Simulation summary

## trigonal Pd2Si (P31m, #157), Sb-on-Pd substitution (Sb_Pd) (4-fold site), site fraction 1/18
r²SCAN-L results
density of states within about 0.4 eV of the Fermi level: 0.285 states/eV per atom

## trigonal ordered In1.5Ga1.5N2As (P3m1, #156), neutral As antisite on the Ga site (As_Ga) (site 2 of 3), 36-atom simulation cell
HSE06 results
density of states within about 0.4 eV of the Fermi level: 0.094 states/eV per atom

## hexagonal Ag6Al4Y (P-6m2, #187)
r²SCAN+SOC results
density of states within about 0.4 eV of the Fermi level: 0.323 states/eV per atom

## orthorhombic BiGePt2 (Pbcm, #57)
PBEsol results
density of states within about 0.4 eV of the Fermi level: 0.453 states/eV per atom
shear modulus (Hill average): 30.61 GPa
Young's modulus (Hill average): 85.19 GPa
Poisson's ratio (Hill average): 0.392
longitudinal speed of sound in a polycrystal: 3.469 km/s
transverse speed of sound in a polycrystal: 1.464 km/s

## tetragonal AlNb2 (I4/mcm, #140), neutral Al vacancy (V_Al), 24-atom simulation cell
r2SCAN results
density of states within about 0.4 eV of the Fermi level: 0.767 states/eV per atom

## tetragonal Au2CaGe2 (I4/mmm, #139), Sb-on-Ge substitution (Sb_Ge), site fraction 1/10
AM05 results
density of states within about 0.4 eV of the Fermi level: 0.302 states/eV per atom

## monoclinic HfSe3Te3TiZr (Cm, #8)
rev-vdW-DF2 results
density of states within about 0.4 eV of the Fermi level: 0.353 states/eV per atom
energy of mixing from HfZrTiTe6 and HfZrTiSe6 in the Cm structure: 0.263 meV/atom

## rhombohedral C2Ti2W (R3m, #160), Mo-on-W substitution (Mo_W), 14.3% Mo doping
MS-PBEl results
density of states within about 0.4 eV of the Fermi level: 0.310 states/eV per atom

## cubic AlCr6P (Pm-3, #200), Fe-on-Cr substitution (Fe_Cr), site fraction 1/24
r²SCAN+rVV10 results
density of states within about 0.4 eV of the Fermi level: 0.705 states/eV per atom

## Sc4CN (P2/m)
HSE06 results
density of states within about 0.4 eV of the Fermi level: 0.544 states/eV per atom

## tetragonal CuO (P4_2/mmc, #131), Pd-on-Cu substitution (Pd_Cu), 25% Pd doping
PBEsol results
density of states within about 0.4 eV of the Fermi level: 0.558 states/eV per atom

## Zr3Ir2NiZnAl2 (Cm), Ti substituting for Zr (site 1 of 2), 1 in 9
HSE06 results
density of states within about 0.4 eV of the Fermi level: 0.448 states/eV per atom

## trigonal O6Pt2Sr (P-31m, #162), neutral Pt interstitial (Pt_i), 27-atom simulation cell
SG4 results
density of states within about 0.4 eV of the Fermi level: 0.461 states/eV per atom

## cubic PdPtTa6 (Pm-3, #200)
PBEsol results
remark: doubtful: the average over energy may be far from the value at the Fermi level itself, and can even change the other way
density of states within about 0.4 eV of the Fermi level: 0.966 states/eV per atom

## tetragonal Ge4Ni2TiV (I4/mmm, #139)
PBEsol results
density of states within about 0.4 eV of the Fermi level: 0.711 states/eV per atom

## ZrNbFe2P2 (Pmn21)
LDA results
density of states within about 0.4 eV of the Fermi level: 0.642 states/eV per atom
energy of mixing from ZrFeP and NbFeP in the Pnma structure: 3.101 meV/atom

## tetragonal ordered Sn0.1Ge0.9 (I-4m2, #119), Si-on-Sn substitution (Si_Sn), site fraction 1/5
r²SCAN+SOC results
density of states within about 0.4 eV of the Fermi level: 0.024 states/eV per atom

## tetragonal Cu3SiTe4 (I-42m, #121), neutral Si vacancy (V_Si), 32-atom simulation cell
r2SCAN results
density of states within about 0.4 eV of the Fermi level: 0.535 states/eV per atom

## YPdAl5 (P4/mmm), neutral Pd-on-Al antisite (12-fold site), 28-atom cell
r2SCAN results
density of states within about 0.4 eV of the Fermi level: 0.253 states/eV per atom

## Zr2TiNbN4 (P-6m2)
PBEsol results
density of states within about 0.4 eV of the Fermi level: 0.370 states/eV per atom

## triclinic Cu2Zn10Zr (P-1, #2), Mg-on-Zn substitution (Mg_Zn) (10-fold site), site fraction 1/20
PBEsol results
density of states within about 0.4 eV of the Fermi level: 0.297 states/eV per atom

## monoclinic Al5Cu7Ti (C2, #5)
HISS results
density of states within about 0.4 eV of the Fermi level: 0.233 states/eV per atom

## trigonal Hf3PtSe8 (P-3m1, #164), neutral Se vacancy (V_Se) (site 4 of 4), 36-atom simulation cell
rVV10 results
density of states within about 0.4 eV of the Fermi level: 0.301 states/eV per atom

## Hf2VC3 (P-3m1), B substituting for C (next to 3 Hf and 3 V), 1 in 12
HSE06 results
density of states within about 0.4 eV of the Fermi level: 0.238 states/eV per atom